Formula & Symmetry & System & Functional & Remark & Result \\
\hline
trigonal W$_{2}$C (tungsten semicarbide) & P$\bar{3}$1m, No. 162 & W-site Si, rich limits from the elemental reference phases or the onset of spontaneous vacancy formation, neglecting secondary compound phases & RPBE on r2SCAN geometries & not checked against measurements & dissolution energy of Si from bulk Si (W-rich) 1.86 eV; dissolution energy of Si from bulk Si (C-rich) 1.81 eV \\
aqueous SiH$_{2}$(SiH$_{3}$)–Br + H$_{3}$O⁺ acid hydrolysis reaction (Si–Br cleavage, cluster model of Si following a halogen etch) & - & 3 extra explicit H2O, [etchant] = 1 M, associative pathway & LC-ωPBE-D3(BJ)/SMD//B3LYP-D4 & this method missed its lab check; rough, as its top isn't a saddle; probably too high, as the hydronium must stay beside the bond & Gibbs energy of activation at 25 °C taken as the largest increase from the reactants or any preceding minimum 56.4 kJ/mol; per-bond log10 TST rate (rate in s⁻¹) for 1 M etchant at T = 25 °C 2.9 \\
fcc iridium (111) surface with one adsorbed tantalum atom per cell & - & in-plane cell area 102 Å² & PBEsol + Boltzmann transport & the same calculation in r2SCAN missed its lab check & complement of the specularity parameter, 1 - p (0 for specular scattering) 0.732; (ρ − ρ$_{bulk}$)·d per surface of a thick film 4.30 μΩ cm nm; cross section for diffuse scattering per defect 20.1 Å²; excess ρ·t over the clean surface for a normalized defect density of 1 nm⁻² 1.18 μΩ cm nm \\
gaseous WF3⁻ & - & triplet, anion of: tungsten trifluoride & PBE0-D3(BJ)//ωB97X-D3(BJ) & - & relative electronic energy of the quintet state (triplet = 0) 0.30 eV \\
wurtzite gallium(III) nitride & P6$_{3}$mc, No. 186 & Ga-site In, charge q = 0, n$_{def}$ = 1×10²⁰ cm⁻³ & PBEsol (partly with r2SCAN force constants) + T-matrix and Boltzmann transport & the same calculation in r2SCAN missed its lab check & lattice thermal conductivity perpendicular to the c axis at room temperature 142 W/m-K; κ$_{ph}$(300 K) along c 141 W/m-K \\
2H-aluminum nitride & - & Al-site Co, neutral charge state, spin moment 4 μ$_{B}$, orientationally averaged & HSE06 (partly with r2SCAN force constants) + T-matrix and Boltzmann transport & the same calculation in r2SCAN missed its lab check; leaves out scattering by the defect's spin or reorientation & lattice contribution to the thermal conductivity at room temperature with 1 × 10¹⁷ defects per cm³ 339 W/m-K; κ$_{ph}$ (T = 300 K, n$_{def}$ = 1 × 10¹⁸ cm⁻³) 333 W/m-K; lattice heat conductivity for 1 × 10¹⁹ defects per cubic centimeter at room temperature 291 W/m-K; κ$_{ph}$ (T = 300 K, N$_{def}$ = 1 × 10²⁰ cm⁻³) 175 W/m-K; κ$_{L}$ at room temperature with 1 × 10²¹ defects/cm³ 68.7 W/m-K \\
bixbyite In2O3 & Ia-3 & Cu on In's site, on the In site with 6 O neighbours at a mean 2.18 Å, net spin 3 μB at charge +1 and 2 μB at charge 0 & HISS & the spin is unsure; such values missed their lab check & structural relaxation energy of the q = +1 state from the atomic positions of the q = 0 state 1.01 eV; Huang–Rhys factor S for relaxation in charge state +1 from the geometry of charge state 0 33; effective phonon energy at charge +1, +1/0 configuration coordinate 27 meV; structural relaxation energy of the q = 0 state from the atomic positions of the q = +1 state 1.23 eV; Huang–Rhys factor S for relaxation in charge state 0 from the geometry of charge state +1 34; effective phonon energy at charge 0, +1/0 configuration coordinate 32 meV \\
low-cristobalite SiO$_{2}$(101) (single-silanol coverage: 4.9 nm⁻²) & - & band of the C-H stretch of CH bonded to two C and Ru (5 modes per cell) at the reacting site after the step O-H* + RuCp2 → O-Ru(C5H5)* + CpH, 1.6 nm² supercell & DFT-PBEsol & the product may have lower forms & average interatomic distance in the bonds that stretch 1.092 Å \\
CsCl-type RhAl(110) roughened by 0.75 monolayer of its own atoms on random lattice sites & - & mean of 2 samples, 100 Å² surface cell & r2SCAN + Boltzmann transport & this method missed its lab check on pure metals; a wider cell would probably scatter more & complement of the specularity parameter, 1 - p (0 for specular scattering) 0.601; direction-averaged (ρ − ρ$_{bulk}$)·d per surface of a thick film 17.01 μΩ cm nm; resistivity increase due to surface scattering times film thickness, per surface, for thick films carrying current along [001] 21.76 μΩ cm nm; resistivity increase due to surface scattering times film thickness, per surface, for thick films carrying current along [1$\bar{1}$0] 12.28 μΩ cm nm \\
amorphous Si$_{3}$N$_{4}$ surface with 4.3 F atoms and 4.3 NH groups per nm² & - & full inhibitor layer of butanethiol (bound by BuSH → C4H9S* + H*, opening a bond of the surface), supercell area 1.16 nm², surface density 1.7 molecules per nm² & optB88-vdW//r2SCAN+rVV10 & r2SCAN+rVV10 missed its lab check on layers' densities and losses; one patch of a glass that a learned potential made; sensitive to the site; the slab has a lower form; this layer may not form & mean energy of reaction per molecule -1.40 eV; reaction energy of putting back the most weakly held molecule -1.18 eV \\
MoCl$_{2}$(ads) on Mo(321) & - & - & rev-vdW-DF2 & some starts fell apart, so it may be short-lived & total net Bader charge summed over the adsorbate atoms -0.86 e; ΔΦ (after minus before adsorption) at one adsorbate per 1.11 nm² 0.15 eV; highest harmonic vibrational frequency of the adsorbate 270 cm^-1 \\
H/Si(110) & - & reaction SiH4(g) + H* → SiH3* + H2(g) (exchange with a surface group; the molecule's Si atom gives one of its own H atoms to the leaving group, and takes the surface's) at a surface Si atom, surface cell area 1.25 nm² & r2SCAN+rVV10 & not checked against measurements & activation barrier from the adsorbed state 2.34 eV; apparent activation energy (TS relative to the separated reactants) 2.21 eV; ΔE‡_rev (adsorbed products) 2.30 eV; energetic span δE, max(E$_{j}$ − E$_{i}$) with state j after state i, desorption included 2.34 eV \\
As DB with one Al, one Ga and one In back bond near the Al$_{2}$O$_{3}$/As-terminated In$_{0.5}$Ga$_{0.5}$As(001) interface & - & 1.1 Å into the In0.5Ga0.5As from interface 1, the upper As-terminated (001) face of In0.5Ga0.5As against Al2O3, total charge 0, reaction: As-H → bare As + H in a nearby bond & HSE06 + transition-state theory with a kT/h prefactor & one path at one site in one model; the bonds that change differ from those named; not checked against measurements & log10(k$_{f}$/s⁻¹) with zero-point energy correction at 125 °C -2.3; log10(k$_{f}$/s⁻¹) with zero-point energy correction at 400 °C 4.1; log10 of the ZPE-corrected reverse rate constant in s⁻¹ at 125 °C 8.0; log10 of the ZPE-corrected reverse rate constant in s⁻¹ at 400 °C 10.3 \\
amorphous HfO$_{2}$ surface bearing 6.7 OH groups per nm² & - & tetrakis(dimethylamido)hafnium adsorbed on a full inhibitor layer of CF3COOH (bound by CF3COOH + OH* → C2O2F3* + H2O; 4.2 per nm²), less one molecule per cell,, 1.19 nm² surface unit cell & r2SCAN+rVV10 & one patch of a glass that a learned potential made & closest H···H contact between the adsorbed molecule and the surface 2.05 Å; Δz of the precursor's Hf from the undisturbed layer's top heavy atom, positive above it 0.7 Å; adsorbate net charge from Bader analysis 0.08 e \\
isolated Ru⁰–Bi⁰ atom pair & - & lowest electronic state found, head-on collision, vs. center-of-mass energy & scalar-relativistic r2SCAN & not checked against measurements; lacks spin-orbit coupling, which matters here & distance of closest approach at 1 eV 2.021 Å; distance of closest approach at 3 eV 1.931 Å; distance of closest approach at 10 eV 1.764 Å; distance of closest approach at 30 eV 1.547 Å; distance of closest approach at 100 eV 1.270 Å \\
clean ruthenium (0001) surface & - & bis(cyclopentadienyl)ruthenium adsorbed on a full inhibitor layer of pyridine (bound by pyridine → pyridine*; 2.5 per nm²), 1.57 nm² surface unit cell & r2SCAN+rVV10 & - & shortest H(molecule)–H(inhibitor) distance 2.09 Å; Δz of the precursor's Ru from the undisturbed layer's top heavy atom, positive above it 3.2 Å; adsorbate net charge from Bader analysis 0.01 e \\
aqueous cleavage of the Hf-O bond of Hf(OH)3-OY(OH)2(H2O) (a cluster model of doped or mixed HfO2) by HF & - & 3 added explicit waters, c(etchant) = 1 mol/L, via initial addition of the new group to the metal & LC-ωPBE-D3(BJ)/SMD//B3LYP-D4 & this method missed its lab check; the metal has fewer neighbors than in many solids, so may react far more easily than its film; the metal may hold too few waters; ωB97M-V's barriers on metals are below measured ones; forms with a further bridge, which can be much lower, were left out & Gibbs energy of activation at 25 °C taken as the largest increase from the reactants or any preceding minimum 62.9 kJ/mol; per-bond log10 TST rate (rate in s⁻¹) for 1 M etchant at T = 25 °C 1.8 \\
metathesis reaction MoBr$_{4}$ + SiH$_{2}$Cl$_{2}$ → MoBr$_{3}$Cl + SiH$_{2}$BrCl in the gas phase & - & - & transition-state theory with Eckart tunneling on ωB97M-V//ωB97X-D3(BJ) & not checked against measurements & log10 of the reaction efficiency k/k$_{coll}$ at 100 °C in the high-pressure limit -16.5; log10 of the reaction efficiency k/k$_{coll}$ at 200 °C in the high-pressure limit -14.1; log10 of the reaction efficiency k/k$_{coll}$ at 300 °C in the high-pressure limit -12.4; log10 of the reaction efficiency k/k$_{coll}$ at 400 °C in the high-pressure limit -11.3 \\
monoclinic HfZrO$_{4}$ (HZO) & Pc, No. 7 & Hf-site Co, spin magnetic moments of 2 and 3 μB in charge states +1 and 0, respectively, metastable in charge state 0 & DFT-r2SCAN & the same atoms are lower as another defect; a lower electronic state was found; such energies were too low in their lab check & photon energy of vertical emission on electron capture at charge +1, if radiative 2.83 eV \\
O-covered TiN(111) (1 ML O in the sites the next N layer would occupy), 1/3 of the O carrying H & - & reaction O-H* + Ru(EtCp)2 → O-Ru(EtCp)* + EtCpH (Ru(EtCp)2 = bis(ethylcyclopentadienyl)ruthenium) at a full inhibitor layer of trimethoxy(propyl)silane (bound by Si(nPr)(OMe)3 + H* → SiC5H13O2* + CH4O; 1.8 per nm²), 1.62 nm² surface unit cell & r2SCAN+rVV10 & an unconfirmed saddle & d$_{TS}$(H–C), reacting atoms 1.13 Å; d$_{TS}$(Ru–O), reacting atoms 3.84 Å; d$_{TS}$(O–H), reacting atoms 2.88 Å; reacting Ru-C distance at the transition state, shortest of 5 2.11 Å; TS Ru–C distance (reacting, longest of 5) 3.01 Å \\
amorphous TiO$_{2}$ surface bearing 4.1 OH groups per nm² & - & reaction O-[C6H11]* + Ru(EtCp)2 → O-Ru(EtCp)* + [C6H11]EtCp (Ru(EtCp)2 = bis(ethylcyclopentadienyl)ruthenium) at a full inhibitor layer of 3-hexyne (bound by hexyne + H* → C6H11*; 2.7 per nm²), 1.46 nm² surface unit cell & optB88-vdW//r2SCAN+rVV10 & not checked against measurements; one patch of a glass that a learned potential made & energy change of reaction from isolated reactants to adsorbed products 0.45 eV \\
bare Cu(111) & - & reaction C6H9* + H2O → hexyne + OH* at a full inhibitor layer of 3-hexyne (bound by hexyne → C6H9* + ½ H2; 2.7 per nm²), 1.48 nm² cell, gas at 10 Pa & transition-state theory on r2SCAN+rVV10 & this method missed its lab check on layers' densities and losses; a higher saddle may lie on the way; the loss may only thin the layer & log10 of the net rate per site in s⁻¹ at 150 °C, ignoring competing reactions -1.9; log10 of the net rate per site in s⁻¹ at 250 °C, ignoring competing reactions -1.1; log10 of the net rate per site in s⁻¹ at 350 °C, ignoring competing reactions -0.8; log10 of the net rate per site in s⁻¹ at 450 °C, ignoring competing reactions -0.6 \\
4H-SiC & P63mc & interstitial C, 4H polytype, charge 0, spin 1, about Cs symmetry, nucleus: C with 4 Si at 1.86 to 1.89 Å, 2.77 Å from the atom with the most spin, mean of 2 alike & DFT-HSE06 & - & ¹³C hyperfine A-tensor eigenvalue closest to zero 10.1 MHz; intermediate-magnitude principal value of the ¹³C hyperfine tensor 10.2 MHz; largest-magnitude principal value of the ¹³C hyperfine tensor 15.3 MHz; core polarisation term of the ¹³C isotropic HFCC -1.26 MHz \\
SiO2 on Si(001) under 1.5% biaxial tension & - & interstitial H (charge +1; 0.4 Å into the amorphous SiO2 from the interface; nearest its centre are H at 0.0 Å, Si at 1.5 Å and O at 2.4 Å) in a stack & PBEsol on HSE06 geometries & atoms' shifts narrowly missed their lab check; one small model of the interface; includes a wider rearrangement of the stack & initial-state contribution to the defect-induced O 1s binding-energy shift of an atom 3.6 Å from the defect's center 0.25 eV \\
surface reaction CCCH$_{2}$CH(O)O_ads → CCCHCH(O)O_ads + H_ads on single-crystal W(110) & - & - & harmonic transition-state theory on r2SCAN+rVV10//rev-vdW-DF2 & the same calculation in rev-vdW-DF2 missed its lab check on barriers & log₁₀ of the forward rate constant k$_{f}$ (s⁻¹) at 200 °C 4.5; log₁₀ of the forward rate constant k$_{f}$ (s⁻¹) at 300 °C 6.0; log₁₀ of the forward rate constant k$_{f}$ (s⁻¹) at 400 °C 7.1; log10 of the reverse reaction rate per site in s⁻¹ at unit coverages and 300 °C 4.8 \\
[Hf(HPO$_{4}$)(OH)$_{2}$(H$_{2}$O)$_{3}$](aq) & - & pentagonal bipyramidal, singlet, ligand bound by 2 phosphoryl O, protonated at phosphoryl O; ligand, in any protonation state: phosphate & ωB97M-V/SMD//B3LYP-D4 with no outer waters & - & lowest Wiberg bond order from Hf to the ligand's phosphoryl O 0.48; highest Wiberg bond order from Hf to the ligand's phosphoryl O 0.50; minimum hafnium–hydroxide Wiberg bond index 0.79; max. WBI(Hf–OH) 0.87; lowest Hf–OH2 Wiberg bond index 0.31; max. WBI(Hf–OH2) 0.34 \\
amorphous Al$_{2}$O$_{3}$ surface bearing 7.2 OH groups per nm² & - & reaction [C6H6N]* + Mo(MeCp)(CO)2(NO) → [C6H6N]Mo(MeCp)(CO)(NO)* + CO (Mo(MeCp)(CO)2(NO) = dicarbonyl(methylcyclopentadienyl)(nitrosyl)molybdenum) at a full inhibitor layer of aniline (bound by aniline + OH* → C6H6N* + H2O; 4.5 per nm²), less one molecule per cell,, 1.11 nm² supercell, gas pressure 10 Pa & transition-state theory on r2SCAN+rVV10 & not checked against measurements; an unconfirmed saddle; one patch of a glass that a learned potential made; the slab has a lower form; with estimated vibrations & log10 of the net rate per site in s⁻¹ at 150 °C, ignoring competing reactions -21.3; log10 of the net rate per site in s⁻¹ at 250 °C, ignoring competing reactions -17.8; log10 of the net rate per site in s⁻¹ at 350 °C, ignoring competing reactions -15.3 \\
amorphous In-Ga-Zn oxide (In:Ga:Zn = 1:1:4) & - & O atom (bonded to 1 In, 1 Ga and 1 Zn at 1.82 to 2.16 Å), defect-free, quenched sample 3 & DFT-r2SCAN & such values missed their lab check; a learned potential made the glass; the sign means little, as η is near 1 & ¹⁷O C_Q 4.84 MHz; electric field gradient asymmetry parameter 0.91 \\
hydrogenated amorphous silicon carbonitride (SiCN:H) with 21% H (modelled as Si46N32C26H28) & - & one triplet O2 molecule, at one cell's bottleneck, in a ring of 8 Si, 4 C and 4 N atoms, centred 1.68 Å from the nearest atom of the undisturbed glass, closest contact O to H 1.87 Å & r2SCAN+rVV10 & the glass is a bond-switching model; the search can miss sites where the gas takes an electron or reacts; for the intact gas, which may also react with the glass & jump length across the barrier 5.4 Å; largest shift in position of a glass atom from before to after the hop 0.4 Å; energy barrier for that single jump from its higher-energy side at coarser settings 0.11 eV; single-jump E$_{a}$ from the more stable side (coarser settings) 1.44 eV \\
amorphous InGaZnO$_{4}$ with 6.9 OH groups per square nanometer & - & reaction O-AlCl2* + H2O → O-AlCl(OH)* + HCl (co-reactant's ligand exchange; following O-H* + AlCl3 → O-AlCl2* + HCl; the grafted Al is bonded to one O and one OH of the surface), surface cell area 1.16 nm² & ωB97M-V//r2SCAN+rVV10 & r2SCAN+rVV10 missed its lab check on barriers; a higher saddle may lie on the way; one patch of a glass that a learned potential made; the barrier may be largely the molecule's release from another site & activation barrier from the adsorbed state 0.96 eV; apparent activation energy (TS relative to the separated reactants) 0.02 eV; ΔE‡_rev (adsorbed products) 0.05 eV; energetic span δE, max(E$_{j}$ − E$_{i}$) with state j after state i, desorption included 1.33 eV \\
GaEt3 adsorbed on hydroxylated wurtzite ZnO(0001), with 5.6 bridging OH per nm² & - & non-dissociative adsorption, θ = 0.92 nm⁻² & rev-vdW-DF2//r2SCAN+rVV10 & not checked against measurements; the slab has an unscreened polarization field; at best metastable, as a reacted form is lower in r2SCAN+rVV10; a bond of the surface opens & ΔE$_{ads}$ (negative means binding) -1.44 eV \\
gaseous SiH2(OMe)2 & - & name: dimethoxysilane & binary-encounter-Bethe (BEB) theory on Hartree-Fock orbitals with an ωB97M-V threshold & not checked against measurements & total ionization cross section at an incident electron energy of 12 eV 0.133 Å²; total ionization cross section at an incident electron energy of 15 eV 0.901 Å²; total ionization cross section at an incident electron energy of 20 eV 3.10 Å²; total ionization cross section at an incident electron energy of 30 eV 7.01 Å²; total ionization cross section at an incident electron energy of 50 eV 10.6 Å²; total ionization cross section at an incident electron energy of 70 eV 11.5 Å² \\